Within PET-MAD-S 1.6 (machine-learned potential), CsLaNb2O7 in P4/mmm (-1% uniaxial strain along [100]) is found to have a ΔE vs. the undeformed cell of 1.141 meV/atom and a stress along the uniaxial loading direction (positive for tension) of -2.289 GPa.
Within PET-OMAD-S (machine-learned potential), monoclinic Ir₄Ta₂TiZrSi₄ in Pm, No. 6 (-3% (001) biaxial strain, out-of-plane dimension fixed) is found to have a ΔE vs. the undeformed cell of 44.10 meV/atom and a mean in-plane stress σ∥ (positive = tensile) of -17.15 GPa.
rhombohedral Ga₂In₂P₃As in R3m, No. 160 (under uniaxial strain of -3% in the [0001] direction) was studied in DFT-PBEsol, where its ΔE vs. the undeformed cell equals 8.566 meV/atom and its stress along the uniaxial loading direction (positive for tension) equals -3.806 GPa.
Within PET-OMat-S (machine-learned potential), chalcopyrite AgInS2 in I-42d (+3% biaxial strain in the (110) plane, other dimensions held) is found to have a ΔE vs. the undeformed cell of 15.62 meV/atom and a mean in-plane stress σ∥ (positive = tensile) of 3.072 GPa.